{"compound": "substitutional Mn on the Al site at the Σ7(321)[-111] symmetric tilt grain boundary in CsCl-type NiAl", "system": "areal solute density 3.26 atoms/nm²", "method": "PBEsol + Landauer transport", "remark": "the same calculation in r2SCAN missed its lab check on pure metals' clean boundaries; the functionals differ widely on the added resistance; what a magnetic solute adds depends strongly on the functional; may not be converged", "specific resistance for spin-up electrons [fΩ m²]": 1.24, "specific resistance of the spin-down channel [fΩ m²]": 1.97}
{"compound": "Mo-decorated Σ3(112)/[1-10] STGB in fcc-Cu", "system": "taking the place of copper atoms, 1.6 solute atoms per square nanometre", "method": "LDA + Landauer transport", "remark": "the same calculation in r2SCAN missed its lab check on pure metals' clean boundaries; what a magnetic solute adds depends strongly on the functional; the functionals differ on the solute's moment; may not be converged; its magnetic state is unsure", "specific resistance for spin-up electrons [fΩ m²]": 1.31, "specific resistance of the spin-down channel [fΩ m²]": 1.31}
{"compound": "substitutional Co on the Al site at the Σ7(321)[-111] symmetric tilt grain boundary in CsCl-type RuAl", "system": "areal solute density 3.0 atoms/nm²", "method": "PBEsol + Landauer transport", "remark": "the same calculation in r2SCAN missed its lab check on pure metals' clean boundaries; what a magnetic solute adds depends strongly on the functional; may not be converged", "specific resistance for spin-up electrons [fΩ m²]": 2.08, "specific resistance of the spin-down channel [fΩ m²]": 2.18}